DFT results

Calculations on Au3InSn3Bi (Pmmm) with DFT-PBEsol yield a volume of 24.4 Å³/atom.
With WC, we obtain for L12 Fe3Ga (+1.5% uniaxial deformation along [111], cell otherwise fixed) a magnetization M of 1.75 μB per atom.